When the (1 1 0) surface of orthorhombic Nb2W2Mo (Fmm2, No. 42) (6.5 Å thick layer) is calculated with r2SCAN+SOC, the E_vac − E_F is 4.0 eV. When the (1 1 0) surface of cubic TiAuAl (F-43m, No. 216) (6.4 Å thick layer) is calculated with PBEsol, the calculated band gap is 0.0 eV. We ran r2SCAN on neutral Zr on the Al site (Zr(Al)) in tetragonal ScZrTiAl (P4/nmm, No. 129) (32 atoms per supercell, pure elements as reference) and found that its defect formation energy is 1.7 eV. When a neutral vacant P site (Va(P)) (site 2 of 5) in monoclinic AlB5P5As (Pm, No. 6) (24 atoms per supercell, pure elements as reference) is calculated with SevenNet-l3i5 (machine-learned potential) (remark: doubtful: the cell, or its vacuum, may be too small for this result), the defect formation energy is 4.4 eV.